Within DFT-PBEsol, Al<sub>3</sub>CuTi<sub>4</sub> (11-20) in R3m (5.7 Å slab) (remark: doubtful: the cells may differ in a second way, such as a distortion that only some of them made, so their differences needn't come from the stated change) is found to have a density of states within about 0.2 eV of the Fermi level of 0.905 states/eV per atom.
The (100) surface of Ir4Rh4Ni in I4/mmm (8.0 Å film) was studied in DFT (LDA), where its density of states within about 0.2 eV of the Fermi level equals 1.571 states/eV per atom.
Within optB88-vdW, AuGa<sub>6</sub>Ru<sub>5</sub> (001) in Immm (12.7 Å slab) is found to have a density of states within about 0.2 eV of the Fermi level of 0.713 states/eV per atom.
Within DFT-HSE06, a (010) film of Sc3Ta2NbC6 (about 14 Å thick ({11-20} on the underlying hexagonal axes), with Hf for the outermost Sc) is found to have a density of states within about 0.2 eV of the Fermi level of 0.192 states/eV per atom.
Zr4Ag3 in I4/mmm was studied in DFT-HSE06, where its density of states within about 0.2 eV of the Fermi level equals 0.450 states/eV per atom.
Y5ScAl4 in P4/mmm was studied in DFT-r2SCAN, where its density of states within about 0.2 eV of the Fermi level equals 0.640 states/eV per atom.
Within DFT-r2SCAN, Co<sub>3</sub>NiPd (001) in Cmcm (8.1 Å slab) is found to have a density of states within about 0.2 eV of the Fermi level of 0.840 states/eV per atom, a spin polarisation near the Fermi level of -66.08 % and a largest spin moment on one atom of 2.134 μB.
The (100) surface of VPd in P4/nmm (18.3 Å film) was studied in DFT-HSE06 (remark: doubtful: a missing or small moment may come from starting with too little spin, or none), where its density of states within about 0.2 eV of the Fermi level equals 0.624 states/eV per atom.
Within BLYP, Al<sub>2</sub>Ca<sub>3</sub>Si<sub>2</sub> (100) in Immm (10.2 Å slab) is found to have a density of states within about 0.2 eV of the Fermi level of 0.764 states/eV per atom.
Ba<sub>3</sub>CaSr<sub>3</sub> (0001) in P6<sub>3</sub>/m (13.7 Å slab) was studied in r2SCAN+SOC, where its density of states within about 0.2 eV of the Fermi level equals 1.554 states/eV per atom.
Co<sub>2</sub>Cu<sub>5</sub> in C2/m was studied in r2SCAN+rVV10, where its density of states within about 0.2 eV of the Fermi level equals 0.501 states/eV per atom, its spin polarisation near the Fermi level equals -42.44 % and its largest spin moment on one atom equals 1.881 μB.
Within vdW-DF-cx, CaFeNP (100) in P4/nmm (3.6 Å slab) is found to have a density of states within about 0.2 eV of the Fermi level of 0.611 states/eV per atom, a spin polarisation near the Fermi level of -44.71 % and a largest spin moment on one atom of 1.627 μB.
Au<sub>3</sub>CuIn (001) in P2<sub>1</sub>/c (12.5 Å slab) was studied in DFT-r2SCAN (remark: doubtful), where its density of states within about 0.2 eV of the Fermi level equals 0.278 states/eV per atom.
La2PtSi2 in C2/m was studied in HSE03, where its density of states within about 0.2 eV of the Fermi level equals 0.422 states/eV per atom.
Within r2SCAN+SOC, Ba<sub>3</sub>Cu<sub>2</sub>Si<sub>4</sub> in C2/m is found to have a density of states within about 0.2 eV of the Fermi level of 0.567 states/eV per atom.
The (001) surface of Sr8Ag in I4/mmm (4.4 Å film) was studied in DFT-PBEsol (remark: doubtful), where its density of states within about 0.2 eV of the Fermi level equals 0.946 states/eV per atom.
Within DFT-r2SCAN, Ru<sub>3</sub>ScSn<sub>2</sub> (10-10) in P-3m1 (7.8 Å slab) is found to have a density of states within about 0.2 eV of the Fermi level of 0.674 states/eV per atom.
Within DFT-HSE06, FeNi<sub>2</sub>Rh (100) in I4/mmm (3.6 Å slab) is found to have a density of states within about 0.2 eV of the Fermi level of 0.339 states/eV per atom, a spin polarisation near the Fermi level of -35.66 % and a largest spin moment on one atom of 3.503 μB.
Within WC, BaGa3 in P63/mmc is found to have a density of states within about 0.2 eV of the Fermi level of 0.593 states/eV per atom.
Within DFT-PBEsol, Ge<sub>6</sub>MoVW (100) in Fmm2 (9.3 Å slab) is found to have a density of states within about 0.2 eV of the Fermi level of 0.764 states/eV per atom, a spin polarisation near the Fermi level of -3.48 % and a largest spin moment on one atom of 1.355 μB.
Ir<sub>5</sub>Ru<sub>4</sub> (110) in I4/mmm (11.4 Å slab) was studied in DFT-HSE06, where its density of states within about 0.2 eV of the Fermi level equals 0.861 states/eV per atom.
Within DFT-HSE06, a (010)-oriented film of Fe<sub>5</sub>Ni (roughly 15 Å in thickness, a {110} face of the cubic parent, outermost iron substituted with chromium) (remark: doubtful: the result may owe much to the strain of another method's geometry) is found to have a density of states within about 0.2 eV of the Fermi level of 0.382 states/eV per atom, a spin polarisation near the Fermi level of -23.15 % and a largest spin moment on one atom of 3.179 μB.
Within DFT-PBEsol, Ga<sub>10</sub>PdSr<sub>2</sub> (101) in I4/mmm (8.6 Å slab) is found to have a density of states within about 0.2 eV of the Fermi level of 0.429 states/eV per atom.
Within DFT-r2SCAN, Ag<sub>3</sub>Sn (100) in I4/mmm (4.2 Å slab) (remark: doubtful: the k-mesh, or the interpolation on it, may be too coarse) is found to have a density of states within about 0.2 eV of the Fermi level of 0.468 states/eV per atom.
Within r2SCAN-L, fluorite protactinium dioxide (110) (9.5 Å slab) is found to have a density of states within about 0.2 eV of the Fermi level of 1.293 states/eV per atom.
Within HISS, Au<sub>2</sub>GaY<sub>3</sub> (110) in P4/mmm (10.0 Å slab) is found to have a density of states within about 0.2 eV of the Fermi level of 0.475 states/eV per atom.
Pd<sub>5</sub>Sn in R32 was studied in DFT-r2SCAN, where its density of states within about 0.2 eV of the Fermi level equals 0.575 states/eV per atom.
Within r2SCAN+D3(BJ), Hf<sub>5</sub>In<sub>3</sub> (110) in P4/mmm (8.7 Å slab) is found to have a density of states within about 0.2 eV of the Fermi level of 1.035 states/eV per atom.
The (10-10) surface of Sc2TiZn6 in P6/mmm (6.4 Å film) was studied in DFT-PBEsol, where its density of states within about 0.2 eV of the Fermi level equals 1.104 states/eV per atom and its largest spin moment on one atom equals 0.000 μB.
Within DFT-PBEsol, the (10-10) surface of Y3PS2 in P-3m1 (13.5 Å film) is found to have a density of states within about 0.2 eV of the Fermi level of 0.416 states/eV per atom.
Within DFT-PBEsol, IrO<sub>8</sub>V<sub>2</sub>W (100) in Imm2 (9.8 Å slab) is found to have a density of states within about 0.2 eV of the Fermi level of 0.236 states/eV per atom, a spin polarisation near the Fermi level of 20.44 % and a largest spin moment on one atom of 1.232 μB.
Within DFT-PBEsol, Ba<sub>4</sub>Ca<sub>2</sub>Sr<sub>3</sub> (010) in C2/m (10.0 Å slab) is found to have a density of states within about 0.2 eV of the Fermi level of 1.389 states/eV per atom.